Calculated properties

Ti2CoPtSi2 (010) surface (space group P21/m), 3.7 Å slab | PBE | DOS near EF (about ±0.2 eV) 0.722 states/eV per atom
hcp nickel (11-20) surface (space group P63/mmc), 3.7 Å slab | PBE | work function 4.44 eV [experiment: Ni (Fm-3m): work function 5.35 eV]
α-molybdenum(VI) oxide, freestanding sheet, N = 2 layers | r2SCAN+rVV10 | conduction-band effective mass 0.66 m₀
MgZnSn2O6 (space group R3), substitutional gallium on the zinc site, on 1 of 4 sublattice sites | PBE | ΔE_sub 0.21 eV
CaBe2As2 (space group P-3m1), neutral Ca interstitial, 45-atom cell, from the pure elements | PBE (remark: doubtful) | E_form 1.96 eV
GeSiCSn (11-20) surface (space group P3m1), 7.5 Å slab | PBE | conduction band minimum below the vacuum level 4.39 eV
InGa2Al2N5 (space group Cm) | SevenNet-0 (machine-learned potential) | bulk modulus 174 GPa
TiCo2Be (110) surface (space group Fm-3m), 7.9 Å slab | r²SCAN (remark: doubtful: it includes the strain energy of another functional's geometry) | E_surf 2.88 J m-2
zinc germanium nitride (ZnGeN2) (space group R-3m), substitutional lithium on the zinc site, on 1 of 7 sublattice sites | r²SCAN | lattice parameter along the a axis 2.955 angstrom | lattice parameter c 15.00 angstrom | mean dopant-site bond length (CN = 6) 2.243 angstrom | relative change in volume per atom -0.743 %
MgZnSc3AlO8 (space group R3m) | SevenNet-l3i5 (machine-learned potential) | transverse elastic wave velocity in the polycrystal 4.301 km/s | Debye temperature from elastic constants 631.0 K
rock-salt hafnium monocarbide (space group Fm-3m), substitutional silicon on the carbon site, on 1 of 27 sublattice sites | PBE | DOS near EF (about ±0.4 eV) 0.151 states/eV per atom
BiSbSe2Te (space group P2/m) | PBE+D3(BJ) | average distance d_avg from Se to the 3 nearest atoms 2.847 angstrom
Cs2HgTe2 (space group Pbam) | PBEsol | density ρ 5.126 g/cm^3 | average nearest-neighbor distance ⟨dNN⟩ 3.116 angstrom | lattice parameter along the a axis 8.698 angstrom | unit-cell parameter b 10.64 angstrom | lattice parameter c 5.052 angstrom | average distance between each Te atom and its closest neighbour 2.612 angstrom
LiAg3O2 (space group Ibam), neutral oxygen self-interstitial, 24-atom supercell | PBE | greatest distance moved by any host atom 0.609 angstrom
Na3As-type sodium phosphide (0001) surface, 4.4 Å slab | PET-MAD-S 1.6 (machine-learned potential) | E_surf 0.37 J m-2
ordered AlP0.2As0.8 (100) surface (space group Imm2), 4.0 Å slab | PBEsol | ionization energy 5.73 eV